DFT results

We ran r²SCAN with a full core hole on an O atom (of a hydroxyl; neighbours Zn at 1.95 Å (which has 4 O), Zn at 2.07 Å (4 O), Zn at 2.17 Å (4 O); H at 1.011 Å; 1.01 Å from the defect) at interstitial H (charge +1; as a hydroxyl; nearest metals Zn at 2.3 Å, Zn at 2.4 Å, Zn at 2.8 Å, Zn at 2.8 Å and Zn at 2.8 Å) in non-crystalline In-Zn oxide of metal composition In:Zn = 1:5 (smeared by 1 eV, energy axis anchored to the peak position measured for ZnO) (remark: not checked against measurements; a learned potential made the glass) and found that its O K-edge absorption cross section at the 1st of 2 peaks is 1.08 Mb and its X-ray absorption cross-section σ at the 2nd of 2 O K-edge peaks is 1.55 Mb.
We ran transition-state theory with Eckart tunneling on r²SCAN-D4//ωB97X-D3(BJ) on Cu(dmap)2 + OH → Cu(CH₃N(CH₃)CHCH(CH₃)O)(dmap) + H₂O in the gas phase (dmap: 1-dimethylamino-2-propoxide) (remark: not checked against measurements; spin-contaminated; overstated, as the saddle lies below the reactants) and found that its common logarithm of the high-pressure limiting rate coefficient in cm³ molecule⁻¹ s⁻¹ at 100 °C is -9.3, its common logarithm of the high-pressure limiting rate coefficient in cm³ molecule⁻¹ s⁻¹ at 200 °C is -9.3, its common logarithm of the high-pressure limiting rate coefficient in cm³ molecule⁻¹ s⁻¹ at 300 °C is -9.7 and its common logarithm of the high-pressure limiting rate coefficient in cm³ molecule⁻¹ s⁻¹ at 400 °C is -10.1.
When an SnS-type monolayer of SnSiSe2 (Si and Se above, Sn and Se below) (in a form with no polar shift, on the polar form's lattice) is calculated with r²SCAN+rVV10 (remark: not checked against measurements; the gap closes away from the polar form, so it's sensitive to the k-mesh), the E − E_polar is 711.90 meV per 4-atom cell.
When a surface O atom (bonded to 2 Hf, and to Si of the adsorbate; 0.7 Å below the adsorbate-free surface's top heavy atom; one of 2 alike) beside the adsorbed product of the step O-H* + Si2Cl6 → O-Si(SiCl3)Cl2* + HCl (SiCl3 = trichlorosilyl) on (001)-oriented monoclinic HfO₂ after surface hydroxylation (7.6 × 10¹⁴ OH/cm² in bridging sites) (coverage = 0.95/nm2) is calculated with r²SCAN on r²SCAN+rVV10 geometries (remark: the product may have lower forms), the atoms-in-molecules (AIM) charge on O in the ground state is -1.47 e, the Bader charge of O with the core hole (hole charge included) is -0.88 e and the difference between the highest and lowest initial-state O 1s shifts of like atoms is 0.29 eV.